At the r2SCAN on r2SCAN+rVV10 geometries level, a free-standing (111) film of 5 cation layers cut from non-polar orthorhombic (Pbcn) Hf0.5Zr0.5O2 (indexed on a 4.9 × 5.7 × 5.2 Å cell, Hf and Zr in alternate planes, in-plane lattice relaxed, with areas as cut, bare) (remark: not checked against measurements) shows a parent bulk phase energy with the monoclinic (P21/c) bulk set to zero of 107.4 meV per cation.